Calculated properties

compound; case; functional; remark; ¹⁷⁷Hf isotropic hyperfine parameter a_iso [MHz]; ¹⁷⁷Hf anisotropic hyperfine parameter b (A∥ = a + 2b) [MHz]
monoclinic hafnium(IV) oxide; substitutional Ru impurity at the Hf site, charge +2, spin 1, about C1 symmetry, nucleus: Hf with 7 O at 2.03 to 2.23 Å, 3.43 Å from the atom with the most spin; DD-PBE0 on HSE06 geometries; "hardly checked against measurements for such a metal; the isotropic part lacks core polarization"; 5.92; 0.90